Computed values

Sr3Ta2O8 in R-3m / DFT-PBEsol / strong-absorption onset (α = 10 μm⁻¹) 5.473 eV / R(589 nm) 12.02 % / n(589 nm) 2.062 / Im(ñ) at 589 nm 0.000 / n(193 nm) 2.560
kesterite-type Cu<sub>2</sub>GeTe<sub>4</sub>Zn / DFT-r2SCAN / strong-absorption onset (α = 10 μm⁻¹) 0.904 eV / R(589 nm) 29.12 % / n(589 nm) 3.115 / Im(ñ) at 589 nm 0.804 / n(193 nm) 1.670 / Im(ñ) at 193 nm 2.239
CsK<sub>4</sub>S<sub>4</sub>Tl<sub>3</sub> in Pm, #6 / TASK / strong-absorption onset (α = 10 μm⁻¹) 3.776 eV / R(589 nm) 13.16 % / n(589 nm) 2.139 / Im(ñ) at 589 nm 0.000 / n(193 nm) 1.265 / Im(ñ) at 193 nm 1.470
AsLaO<sub>8</sub>ScV in I-4m2, #119 / DFT (LDA) / strong-absorption onset (α = 10 μm⁻¹) 3.710 eV / R(589 nm) 15.15 % / n(589 nm) 2.275 / Im(ñ) at 589 nm 0.000 / n(193 nm) 2.261 / Im(ñ) at 193 nm 1.346
Ge<sub>3</sub>O<sub>8</sub>Si in P-4, #81 / DFT-HSE06 / strong-absorption onset (α = 10 μm⁻¹) 7.096 eV / R(589 nm) 4.133 % / n(589 nm) 1.510 / Im(ñ) at 589 nm 0.000 / n(193 nm) 1.717 / Im(ñ) at 193 nm 0.014
CaH2 in Fm-3m / DFT-HSE06 / strong-absorption onset (α = 10 μm⁻¹) 4.672 eV / R(589 nm) 9.450 % / n(589 nm) 1.888 / Im(ñ) at 589 nm 0.000 / n(193 nm) 1.493 / Im(ñ) at 193 nm 1.021
Bi<sub>3</sub>O<sub>4</sub>S<sub>8</sub>Sb<sub>5</sub> in Imm2, #44 / rev-vdW-DF2 / strong-absorption onset (α = 10 μm⁻¹) 0.993 eV / R(589 nm) 47.80 % / n(589 nm) 3.608 / Im(ñ) at 589 nm 2.532 / n(193 nm) 1.062 / Im(ñ) at 193 nm 1.874
In<sub>5</sub>PS<sub>3</sub>Sb<sub>2</sub> in Pmm2, #25 / DFT-HSE06 / strong-absorption onset (α = 10 μm⁻¹) 2.499 eV / R(589 nm) 25.54 % / n(589 nm) 3.021 / Im(ñ) at 589 nm 0.246 / n(193 nm) 1.723 / Im(ñ) at 193 nm 2.045
rock-salt potassium bromide in Fm-3m, #225 / DFT-HSE06 / strong-absorption onset (α = 10 μm⁻¹) 6.359 eV / R(589 nm) 5.304 % / n(589 nm) 1.598 / Im(ñ) at 589 nm 0.000 / n(193 nm) 1.919 / Im(ñ) at 193 nm 0.158 [lab value: refractive index = 1.537 (at 2700 nm)]
CdBiAsO5 in P-1 / DFT-r2SCAN / strong-absorption onset (α = 10 μm⁻¹) 4.308 eV / R(589 nm) 12.68 % / n(589 nm) 2.106 / Im(ñ) at 589 nm 0.000 / n(193 nm) 2.044 / Im(ñ) at 193 nm 1.144
Fe<sub>2</sub>SnZr in Fm-3m, #225 / DFT-HSE06 / strong-absorption onset (α = 10 μm⁻¹) 2.440 eV / n(589 nm) 4.948 / n(193 nm) 1.755 / Im(ñ) at 193 nm 2.355
Ca<sub>6</sub>O<sub>2</sub>SiSn in P4/mmm, #123 / DFT-HSE06 / strong-absorption onset (α = 10 μm⁻¹) 0.665 eV / R(589 nm) 33.05 % / n(589 nm) 2.958 / Im(ñ) at 589 nm 1.417 / n(193 nm) 1.142 / Im(ñ) at 193 nm 1.505
wurtzite beryllium selenide / DD-RSH-CAM / strong-absorption onset (α = 10 μm⁻¹) 5.954 eV / R(589 nm) 16.43 % / n(589 nm) 2.363 / Im(ñ) at 589 nm 0.000 / n(193 nm) 4.048 / Im(ñ) at 193 nm 0.655
B<sub>2</sub>Ba<sub>2</sub>N<sub>6</sub>PbSr<sub>3</sub> in I4mm, #107 / DFT-PBEsol / strong-absorption onset (α = 10 μm⁻¹) 1.932 eV / R(589 nm) 29.25 % / n(589 nm) 3.129 / Im(ñ) at 589 nm 0.802 / n(193 nm) 1.890 / Im(ñ) at 193 nm 0.983
ScBiO3 in P-1 / DFT-PBEsol / strong-absorption onset (α = 10 μm⁻¹) 2.872 eV / R(589 nm) 21.21 % / n(589 nm) 2.708 / Im(ñ) at 589 nm 0.000 / n(193 nm) 2.098 / Im(ñ) at 193 nm 1.890
Au<sub>4</sub>Ba<sub>2</sub>GeS<sub>4</sub>Se<sub>4</sub>Si in P2, #3 / DFT-r2SCAN / strong-absorption onset (α = 10 μm⁻¹) 2.854 eV / R(589 nm) 24.43 % / n(589 nm) 2.954 / Im(ñ) at 589 nm 0.033 / n(193 nm) 1.988 / Im(ñ) at 193 nm 1.857
Mo3Si4Ge2 in C2 / HSE03 / strong-absorption onset (α = 10 μm⁻¹) 1.385 eV / R(589 nm) 55.91 % / n(589 nm) 5.766 / Im(ñ) at 589 nm 2.557 / n(193 nm) 2.745 / Im(ñ) at 193 nm 3.692
Be<sub>2</sub>Cu<sub>4</sub>GeS<sub>8</sub>Sn in C2, #5 / DFT-PBEsol (remark: doubtful: it relaxed to a cell whose proportions differ from the given one's by over 8%) / strong-absorption onset (α = 10 μm⁻¹) 1.499 eV / R(589 nm) 25.29 % / n(589 nm) 2.678 / Im(ñ) at 589 nm 0.901 / n(193 nm) 2.485 / Im(ñ) at 193 nm 1.658
In<sub>5</sub>P<sub>2</sub>S<sub>3</sub>Sb in Pmm2, #25 / DFT-HSE06 / strong-absorption onset (α = 10 μm⁻¹) 2.859 eV / R(589 nm) 24.73 % / n(589 nm) 2.968 / Im(ñ) at 589 nm 0.166 / n(193 nm) 1.759 / Im(ñ) at 193 nm 2.029
Al<sub>3</sub>Ru in P4<sub>2</sub>/mnm, #136 / r²SCAN-L / strong-absorption onset (α = 10 μm⁻¹) 1.139 eV / R(589 nm) 43.84 % / n(589 nm) 4.312 / Im(ñ) at 589 nm 1.579 / n(193 nm) 1.340 / Im(ñ) at 193 nm 2.614
Ir<sub>4</sub>Li<sub>3</sub>NaSn<sub>4</sub>Ti<sub>4</sub> in P-43m, #215 / DFT-PBEsol / strong-absorption onset (α = 10 μm⁻¹) 1.523 eV / R(589 nm) 60.05 % / n(589 nm) 5.235 / Im(ñ) at 589 nm 3.679 / n(193 nm) 1.652 / Im(ñ) at 193 nm 2.322
monoclinic ordered MgGa₀.₅Al₀.₅InO₄ in Cm / DFT-PBEsol / strong-absorption onset (α = 10 μm⁻¹) 3.673 eV / R(589 nm) 12.78 % / n(589 nm) 2.113 / Im(ñ) at 589 nm 0.014 / n(193 nm) 2.154 / Im(ñ) at 193 nm 0.542
AsAu<sub>6</sub>Cs<sub>2</sub>Rb<sub>4</sub>Sb<sub>3</sub> in Pm, #6 / DFT-r2SCAN / strong-absorption onset (α = 10 μm⁻¹) 1.994 eV / R(589 nm) 39.36 % / n(589 nm) 4.196 / Im(ñ) at 589 nm 0.826 / n(193 nm) 1.294 / Im(ñ) at 193 nm 1.244
AlBCu<sub>2</sub>S<sub>4</sub> in C2, #5 / DFT-r2SCAN / strong-absorption onset (α = 10 μm⁻¹) 3.207 eV / R(589 nm) 23.10 % / n(589 nm) 2.851 / Im(ñ) at 589 nm 0.000 / n(193 nm) 2.664 / Im(ñ) at 193 nm 1.101
SSnTe in P2<sub>1</sub>/c, #14 / MS0 / strong-absorption onset (α = 10 μm⁻¹) 1.927 eV / R(589 nm) 31.67 % / n(589 nm) 3.409 / Im(ñ) at 589 nm 0.718 / n(193 nm) 1.569 / Im(ñ) at 193 nm 1.825
rhombohedral lithium copper ruthenium bromide LiCuRuBr₆ in R3 / r²SCAN+rVV10 / strong-absorption onset (α = 10 μm⁻¹) 0.312 eV / R(589 nm) 18.09 % / n(589 nm) 2.418 / Im(ñ) at 589 nm 0.355 / n(193 nm) 1.887 / Im(ñ) at 193 nm 0.523
C<sub>9</sub>Ca<sub>9</sub>SeTe<sub>2</sub> in P-62m, #189 / rSCAN / strong-absorption onset (α = 10 μm⁻¹) 2.238 eV / R(589 nm) 27.36 % / n(589 nm) 3.190 / Im(ñ) at 589 nm 0.103 / n(193 nm) 1.943 / Im(ñ) at 193 nm 1.762
Cd4SiGeSe8 in Amm2 / DFT-PBEsol / strong-absorption onset (α = 10 μm⁻¹) 2.312 eV / R(589 nm) 28.02 % / n(589 nm) 3.226 / Im(ñ) at 589 nm 0.259 / n(193 nm) 1.968 / Im(ñ) at 193 nm 2.006
scandium orthovanadate (ScVO<sub>4</sub>) in Cmcm, #63 / GAM / strong-absorption onset (α = 10 μm⁻¹) 3.436 eV / R(589 nm) 17.44 % / n(589 nm) 2.434 / Im(ñ) at 589 nm 0.000 / n(193 nm) 2.061 / Im(ñ) at 193 nm 1.440
CsLiRbSb in P2<sub>1</sub>/m, #11 / PBE0 / strong-absorption onset (α = 10 μm⁻¹) 2.725 eV / R(589 nm) 20.62 % / n(589 nm) 2.664 / Im(ñ) at 589 nm 0.001 / n(193 nm) 1.009 / Im(ñ) at 193 nm 1.115
Hf<sub>2</sub>In<sub>4</sub>O<sub>12</sub>Sn in P1, #1 / DFT-HSE06 / strong-absorption onset (α = 10 μm⁻¹) 4.983 eV / R(589 nm) 11.21 % / n(589 nm) 2.007 / Im(ñ) at 589 nm 0.000 / n(193 nm) 2.369 / Im(ñ) at 193 nm 0.542
2H-SiC in P63mc / DFT-PBEsol / strong-absorption onset (α = 10 μm⁻¹) 4.690 eV / R(589 nm) 22.77 % / n(589 nm) 2.826 / Im(ñ) at 589 nm 0.000 / n(193 nm) 3.942 / Im(ñ) at 193 nm 2.393 [lab value: refractive index = 2.6686 (2H, at 500 nm)]